Relaxed structures from a DFT study of Ge at the coincidence interface of Cu(111) with Ta-terminated trigonal Ta2N(0001)

They can include metastable forms and reference structures, such as a clean host or a free molecule. Learned potentials proposed many of the starting structures, and made any amorphous part.

A slab (Cu91GeN18Ta36), relaxed in r2SCAN with the first 31 atoms held:
146
Lattice="8.849 2.1896 0 -6.3207 6.5687 0 0 0 35.14" pbc="T T F"
N -0.431 1.711 12.709
N 2.533 2.427 12.674
N 5.499 3.151 12.709
N -2.539 3.864 12.709
N 0.419 4.607 12.664
N 3.376 5.342 12.664
N -4.642 6.074 12.674
N -1.684 6.795 12.674
N 1.262 7.536 12.664
Ta 1.276 1.212 13.966
Ta 4.213 1.922 13.966
Ta 7.211 2.633 14.022
Ta -0.839 3.453 14.022
Ta 2.1 4.133 13.972
Ta 5.005 4.83 14.022
Ta -2.961 5.592 13.966
Ta 0.01 6.317 13.972
Ta 2.946 7.035 13.972
Cu 0.289 0.513 16.234
Cu 1.651 2.758 16.191
Cu 4.101 3.126 16.234
Cu 0.535 4.931 16.152
Cu -4.488 5.143 16.191
Cu -1.862 5.087 16.234
Cu 3.038 5.28 16.152
Cu -3.371 7.288 16.15
Cu 1.484 7.273 16.152
Cu -0.956 7.393 16.191
Cu -0.789 2.671 16.403
Cu 6.509 2.981 16.403
Cu 5.657 5.264 16.403
Ge 4.218 1.944 4.513
Ta -2.097 2.192 6.498
Ta 0.824 2.915 6.504
Ta 3.784 3.673 6.476
Ta -1.262 5.083 6.503
Ta 1.686 5.832 6.51
Ta 4.633 6.56 6.504
Ta -3.395 7.267 6.474
Ta -0.391 8.01 6.477
Ta 2.526 8.749 6.503
N -0.426 1.697 7.784
N 2.529 2.422 7.754
N 5.478 3.154 7.756
N -2.524 3.879 7.784
N 0.416 4.607 7.785
N 3.366 5.374 7.795
N -4.659 6.051 7.792
N -1.688 6.804 7.755
N 1.295 7.527 7.795
Ta 1.265 1.21 9.04
Ta 4.214 1.937 9.015
Ta 7.161 2.668 9.045
Ta 2.108 4.125 9.043
Ta 5.059 4.855 9.045
Ta -2.948 5.587 9.041
Ta -0.002 6.314 9.043
Ta -0.843 3.395 9.058
Ta 2.95 7.048 9.076
Ta 0.84 2.904 11.402
Ta 3.797 3.631 11.393
Ta 6.741 4.367 11.423
Ta -1.27 5.097 11.404
Ta 1.684 5.826 11.397
Ta 4.643 6.554 11.406
Ta -3.37 7.288 11.384
Ta -0.424 8.023 11.391
Ta 2.529 8.755 11.407
Cu 2.962 2.172 18.296
Cu 7.943 2.169 18.339
Cu -0.8 4.319 18.34
Cu 1.741 4.354 18.255
Cu 4.237 4.43 18.339
Cu 0.381 6.519 18.255
Cu -4.634 6.572 18.297
Cu -2.118 6.552 18.297
Cu 2.936 6.614 18.256
Cu 0.467 2.127 18.389
Cu 5.411 2.167 18.388
Cu -3.347 4.433 18.389
Cu 6.743 4.369 18.467
Cu 1.685 5.825 20.331
Cu -0.831 1.438 20.439
Cu 1.703 1.44 20.412
Cu 4.199 1.434 20.411
Cu 0.439 3.637 20.391
Cu 2.953 3.634 20.371
Cu 5.464 3.631 20.439
Cu -2.105 3.652 20.439
Cu -3.375 5.845 20.412
Cu -0.846 5.824 20.372
Cu 4.205 5.842 20.39
Cu 0.413 8 20.39
Cu 2.95 8.02 20.372
Cu 0.421 5.096 22.438
Cu 2.942 5.09 22.437
Cu 1.686 7.275 22.436
Cu 0.426 0.705 22.471
Cu -0.84 2.904 22.475
Cu 1.685 2.902 22.46
Cu 4.203 2.898 22.472
Cu 6.741 2.895 22.475
Cu -4.639 5.091 22.459
Cu -2.108 5.101 22.472
Cu 5.472 5.093 22.475
Cu -3.373 7.281 22.483
Cu -0.846 7.279 22.46
Cu 0.418 2.171 24.529
Cu 2.942 2.175 24.535
Cu 5.471 2.173 24.53
Cu 8.003 2.167 24.523
Cu -3.375 4.364 24.529
Cu -0.844 4.366 24.523
Cu 1.679 4.364 24.513
Cu 4.204 4.364 24.523
Cu 6.738 4.362 24.531
Cu -4.638 6.549 24.535
Cu -2.109 6.555 24.535
Cu 0.418 6.553 24.513
Cu 2.945 6.55 24.513
Cu -0.85 1.434 26.582
Cu 1.678 1.435 26.589
Cu 4.206 1.438 26.589
Cu -2.111 3.628 26.582
Cu 0.415 3.627 26.579
Cu 2.939 3.628 26.582
Cu 5.468 3.628 26.583
Cu -3.376 5.816 26.589
Cu -0.847 5.817 26.582
Cu 1.678 5.816 26.575
Cu 4.205 5.817 26.581
Cu 0.415 8.005 26.58
Cu 2.943 8.003 26.583
Cu 0.413 0.704 28.626
Cu -0.85 2.894 28.622
Cu 1.677 2.894 28.625
Cu 4.206 2.896 28.625
Cu 6.734 2.895 28.622
Cu -4.642 5.083 28.625
Cu -2.112 5.084 28.625
Cu 0.416 5.084 28.621
Cu 2.942 5.084 28.622
Cu 5.471 5.085 28.622
Cu -3.378 7.273 28.63
Cu -0.848 7.274 28.624
Cu 1.679 7.273 28.621

A slab (Cu90GeN18Ta36), relaxed in r2SCAN with the first 31 atoms held:
145
Lattice="8.849 2.1896 0 -6.3207 6.5687 0 0 0 35.14" pbc="T T F"
N -0.431 1.711 12.709
N 2.533 2.427 12.674
N 5.499 3.151 12.709
N -2.539 3.864 12.709
N 0.419 4.607 12.664
N 3.376 5.342 12.664
N -4.642 6.074 12.674
N -1.684 6.795 12.674
N 1.262 7.536 12.664
Ta 1.276 1.212 13.966
Ta 4.213 1.922 13.966
Ta 7.211 2.633 14.022
Ta -0.839 3.453 14.022
Ta 2.1 4.133 13.972
Ta 5.005 4.83 14.022
Ta -2.961 5.592 13.966
Ta 0.01 6.317 13.972
Ta 2.946 7.035 13.972
Cu 0.289 0.513 16.234
Cu 1.651 2.758 16.191
Cu 4.101 3.126 16.234
Cu 0.535 4.931 16.152
Cu -4.488 5.143 16.191
Cu -1.862 5.087 16.234
Cu 3.038 5.28 16.152
Cu -3.371 7.288 16.15
Cu 1.484 7.273 16.152
Cu -0.956 7.393 16.191
Cu -0.789 2.671 16.403
Cu 6.509 2.981 16.403
Cu 5.657 5.264 16.403
Ta 0.84 2.911 6.502
Ta 3.793 3.641 6.502
Ta 6.741 4.37 6.498
Ta -1.266 5.099 6.502
Ta 1.685 5.83 6.508
Ta 4.635 6.559 6.503
Ta -3.372 7.29 6.502
Ta -0.422 8.021 6.503
Ta 2.526 8.751 6.502
N -0.425 1.693 7.778
N 2.528 2.422 7.778
N 5.479 3.154 7.779
N -2.527 3.88 7.779
N 0.419 4.61 7.779
N 3.374 5.341 7.779
N -4.636 6.072 7.778
N -1.686 6.802 7.778
N 1.262 7.535 7.779
Ta 1.264 1.207 9.038
Ta 4.214 1.935 9.039
Ta 7.162 2.666 9.043
Ta -0.843 3.394 9.043
Ta 2.108 4.125 9.041
Ta 5.057 4.856 9.043
Ta -2.95 5.585 9.039
Ta -0.001 6.314 9.041
Ta 2.949 7.046 9.041
Ta 0.839 2.905 11.396
Ta 3.797 3.634 11.397
Ta 6.742 4.368 11.417
Ta -1.27 5.096 11.397
Ta 1.685 5.827 11.387
Ta 4.64 6.555 11.396
Ta -3.371 7.287 11.388
Ta -0.422 8.022 11.396
Ta 2.53 8.752 11.396
Cu 2.96 2.17 18.295
Cu 7.941 2.166 18.338
Cu -0.803 4.317 18.338
Cu 1.74 4.351 18.255
Cu 4.236 4.427 18.339
Cu 0.378 6.518 18.255
Cu -4.635 6.569 18.293
Cu -2.122 6.551 18.296
Cu 2.935 6.612 18.255
Cu 0.466 2.123 18.388
Cu 5.409 2.166 18.389
Cu -3.349 4.432 18.388
Cu 6.741 4.367 18.467
Cu 1.685 5.823 20.327
Cu -0.833 1.432 20.438
Cu 1.702 1.435 20.41
Cu 4.197 1.432 20.41
Cu -2.108 3.649 20.438
Cu 0.437 3.631 20.387
Cu 2.952 3.629 20.37
Cu 5.463 3.628 20.441
Cu -3.379 5.842 20.412
Cu -0.849 5.821 20.368
Cu 4.205 5.839 20.39
Cu 0.413 7.998 20.39
Cu 2.95 8.018 20.372
Cu 0.419 5.091 22.426
Cu 2.942 5.084 22.432
Cu 1.688 7.269 22.432
Cu 0.426 0.699 22.475
Cu -0.843 2.897 22.47
Cu 1.683 2.893 22.454
Cu 4.2 2.892 22.474
Cu 6.74 2.888 22.477
Cu -4.64 5.086 22.464
Cu -2.111 5.097 22.468
Cu 5.471 5.089 22.48
Cu -3.375 7.275 22.486
Cu -0.848 7.275 22.453
Cu 0.414 2.164 24.532
Cu 2.938 2.165 24.538
Cu 5.469 2.162 24.532
Cu 8.003 2.156 24.527
Cu -3.377 4.356 24.534
Cu -0.849 4.356 24.508
Cu 1.679 4.352 24.498
Cu 4.202 4.356 24.525
Cu 6.737 4.351 24.534
Cu -4.639 6.54 24.545
Cu -2.108 6.546 24.537
Cu 0.418 6.545 24.498
Cu 2.942 6.538 24.515
Cu -0.848 1.432 26.587
Cu 1.671 1.435 26.593
Cu 4.207 1.425 26.595
Cu -2.114 3.619 26.58
Cu 0.413 3.633 26.572
Cu 2.939 3.619 26.578
Cu 5.467 3.621 26.582
Cu -3.369 5.809 26.594
Cu -0.837 5.804 26.574
Cu 1.666 5.802 26.565
Cu 4.196 5.809 26.588
Cu 0.413 8 26.576
Cu 2.938 7.987 26.587
Cu 0.407 0.687 28.621
Cu -0.856 2.888 28.635
Cu 1.674 2.885 28.638
Cu 4.209 2.88 28.618
Cu 6.735 2.896 28.616
Cu -4.635 5.076 28.622
Cu -2.115 5.078 28.641
Cu 2.937 5.073 28.636
Cu 5.457 5.075 28.617
Cu -3.388 7.273 28.626
Cu -0.849 7.267 28.639
Cu 1.677 7.264 28.636
Ge 0.411 5.074 28.839

A slab (Cu90GeN18Ta36), relaxed in r2SCAN with the first 31 atoms held:
145
Lattice="8.849 2.1896 0 -6.3207 6.5687 0 0 0 35.14" pbc="T T F"
N -0.431 1.711 12.709
N 2.533 2.427 12.674
N 5.499 3.151 12.709
N -2.539 3.864 12.709
N 0.419 4.607 12.664
N 3.376 5.342 12.664
N -4.642 6.074 12.674
N -1.684 6.795 12.674
N 1.262 7.536 12.664
Ta 1.276 1.212 13.966
Ta 4.213 1.922 13.966
Ta 7.211 2.633 14.022
Ta -0.839 3.453 14.022
Ta 2.1 4.133 13.972
Ta 5.005 4.83 14.022
Ta -2.961 5.592 13.966
Ta 0.01 6.317 13.972
Ta 2.946 7.035 13.972
Cu 0.289 0.513 16.234
Cu 1.651 2.758 16.191
Cu 4.101 3.126 16.234
Cu 0.535 4.931 16.152
Cu -4.488 5.143 16.191
Cu -1.862 5.087 16.234
Cu 3.038 5.28 16.152
Cu -3.371 7.288 16.15
Cu 1.484 7.273 16.152
Cu -0.956 7.393 16.191
Cu -0.789 2.671 16.403
Cu 6.509 2.981 16.403
Cu 5.657 5.264 16.403
Ge 0.535 6.83 4.473
Ta 5.858 1.481 6.476
Ta 0.83 2.889 6.516
Ta 3.793 3.642 6.525
Ta 6.738 4.369 6.495
Ta -1.271 5.094 6.477
Ta 1.712 5.787 6.48
Ta 4.633 6.556 6.498
Ta -3.395 7.28 6.516
Ta 2.51 8.735 6.477
N -0.425 1.679 7.779
N 2.521 2.417 7.788
N 5.484 3.196 7.803
N -2.533 3.876 7.774
N 0.406 4.613 7.768
N 3.414 5.345 7.804
N -4.65 6.072 7.779
N -1.685 6.789 7.767
N 1.253 7.525 7.773
Ta 4.218 1.936 9.032
Ta -0.841 3.398 9.041
Ta 2.107 4.131 9.035
Ta -2.948 5.587 9.037
Ta -0.001 6.315 9.035
Ta 1.263 1.206 9.051
Ta 7.165 2.673 9.053
Ta 5.067 4.866 9.075
Ta 2.955 7.049 9.053
Ta 0.838 2.907 11.397
Ta 3.795 3.632 11.397
Ta 6.745 4.367 11.427
Ta -1.27 5.096 11.39
Ta 1.684 5.826 11.388
Ta 4.64 6.558 11.407
Ta -3.369 7.287 11.389
Ta -0.423 8.021 11.396
Ta 2.53 8.753 11.402
Cu 2.962 2.169 18.297
Cu 7.943 2.166 18.339
Cu -0.801 4.316 18.34
Cu 1.742 4.35 18.255
Cu 4.239 4.426 18.339
Cu -2.118 6.549 18.299
Cu 0.381 6.516 18.255
Cu -4.634 6.568 18.298
Cu 2.936 6.61 18.258
Cu 0.467 2.124 18.39
Cu 5.412 2.164 18.388
Cu -3.347 4.43 18.39
Cu 6.744 4.366 18.467
Cu 1.683 5.819 20.332
Cu -0.83 1.433 20.44
Cu 1.704 1.435 20.413
Cu 4.2 1.428 20.411
Cu -2.105 3.646 20.439
Cu 0.439 3.632 20.393
Cu 2.953 3.629 20.371
Cu 5.463 3.626 20.438
Cu -3.376 5.838 20.414
Cu -0.847 5.817 20.374
Cu 4.202 5.836 20.391
Cu 0.412 7.994 20.39
Cu 2.948 8.015 20.374
Cu 0.42 5.09 22.447
Cu 2.938 5.083 22.438
Cu 1.683 7.269 22.438
Cu 0.426 0.7 22.472
Cu -0.84 2.9 22.476
Cu 1.685 2.897 22.461
Cu 4.203 2.89 22.469
Cu 6.741 2.89 22.471
Cu -4.641 5.085 22.461
Cu -2.107 5.092 22.475
Cu 5.47 5.086 22.473
Cu -3.373 7.273 22.486
Cu -0.845 7.271 22.46
Cu 0.418 2.169 24.529
Cu 2.943 2.164 24.533
Cu 5.473 2.163 24.524
Cu 8.001 2.159 24.521
Cu -3.378 4.353 24.528
Cu -0.842 4.358 24.535
Cu 1.676 4.356 24.524
Cu 4.2 4.353 24.517
Cu 6.736 4.356 24.526
Cu -4.639 6.539 24.534
Cu -2.103 6.54 24.535
Cu 0.418 6.54 24.525
Cu 2.937 6.538 24.512
Cu -0.849 1.426 26.569
Cu 1.673 1.426 26.58
Cu 4.206 1.423 26.577
Cu -2.107 3.622 26.582
Cu 0.414 3.639 26.617
Cu 2.93 3.619 26.581
Cu 5.466 3.618 26.569
Cu -3.375 5.808 26.581
Cu -0.828 5.794 26.621
Cu 1.658 5.795 26.61
Cu 4.2 5.807 26.568
Cu 0.414 7.987 26.579
Cu 2.944 7.989 26.574
Cu 0.415 0.7 28.623
Cu -0.866 2.862 28.591
Cu 1.688 2.864 28.596
Cu 4.201 2.891 28.621
Cu 6.728 2.879 28.617
Cu -4.653 5.072 28.623
Cu -2.138 5.073 28.597
Cu 2.963 5.073 28.59
Cu 5.474 5.074 28.619
Cu -3.376 7.256 28.628
Cu -0.862 7.287 28.593
Cu 1.687 7.284 28.591
